We ran optB88-vdW//r2SCAN+rVV10 on the reaction O-H* + ZrCp(NMe2)3 → O-Zr(C5H5)(NMe2)2* + HNMe2 (ZrCp(NMe2)3 = (cyclopentadienyl)tris(dimethylamido)zirconium) at a full inhibitor layer of (dimethylamino)trimethylsilane (bound by SiMe3(NMe2) + H* → SiC3H9* + C2H7N; 2.5 per nm²) on a-HfO2 with an OH site density of 6.7 sites/nm² (lateral cell area: 1.19 nm²) (remark: not checked against measurements; a surface atom is drawn up, over an unknown barrier; one patch of a glass that a learned potential made) and found that its reaction energy (from the separated reactants to the adsorbed products) is 0.00 eV.
We ran r2SCAN+rVV10 on H2 adsorbed on methylated amorphous SiO2 (a model of SiOCH), with 2.8 Si-CH3 and 1.4 OH per nm², carrying the product of O-H* + CoCp(CO)2 → O-Co(CO)2* + CpH (1.45 nm² cell) (remark: one patch of a glass that a learned potential made; the slab may have a lower form) and found that its change in the cell's dipole moment on adsorption (positive if its positive end points outward) is 0.14 e Å, its zero-point correction to the adsorption energy is 0.15 eV and its harmonic entropy of adsorption (250 °C, 1 bar) is -110 J/(mol K).
When HfCl4 adsorbed on a full inhibitor layer of CF3C2H4SH (bound by CF3C2H4SH → C3H4SF3* + ½ H2; 6.1 per nm²) on bare Cu(111) (1.48 nm² cell) is calculated with r2SCAN+rVV10 (remark: not checked against measurements), the molecular adsorption energy (negative if bound) is -0.34 eV.
When the reaction Hf(MeCp)2Me2 → C14H19Hf* + H* (by C-H scission; Hf(MeCp)2Me2 = dimethylbis(methylcyclopentadienyl)hafnium) on bare Ru(0001) (1.57 nm² cell) is calculated with r2SCAN+rVV10, the Bader charge of the reacting Ru atom at the transition state is 0.09 e, the Bader charge of the reacting C atom at the transition state is -0.33 e and the Bader charge of the reacting H atom at the transition state is -0.04 e.
When the reaction MoF6 → MoF4* + F* + F* at a full inhibitor layer of bis(dimethylamino)dimethylsilane (bound by SiMe2(NMe2)2 → SiC6H17N2* + ½ H2; 2.0 per nm²) on clean (110) surface of molybdenum (lateral cell area 1.54 nm², under 10 Pa of gas) is calculated with transition-state theory on rev-vdW-DF2//r2SCAN+rVV10 (remark: not checked against measurements; an upper limit; the inhibitors move aside, over an unknown barrier; with estimated vibrations), the log10 of the reaction probability per collision (400 °C) is 0.0.
We ran rev-vdW-DF2//r2SCAN+rVV10 on the reaction [C6H6N]* + InCp → C5H5* + [C6H6N]In (InCp = (cyclopentadienyl)indium) at a full inhibitor layer of aniline (bound by aniline → C6H6N* + ½ H2; 4.5 per nm²) on bare TiN(100) surface (lateral cell area: 1.78 nm²) (remark: not checked against measurements; from a constrained structure, not a true saddle; its electronic state is in doubt) and found that its activation barrier (from the adsorbed state) is 4.22 eV.
We ran transition-state theory on rev-vdW-DF2//r2SCAN+rVV10 on dimethylbis(methylcyclopentadienyl)hafnium adsorbed on a full inhibitor layer of butanethiol (bound by BuSH → C4H9S* + ½ H2; 6.1 per nm²), less one molecule per cell, on clean (110) surface of tungsten (lateral cell area: 1.48 nm²) (remark: not checked against measurements; the reference layer relaxed to a lower form; with estimated vibrations) and found that its log10 of the rate constant of molecular desorption in s⁻¹ (150 °C) is 12.8.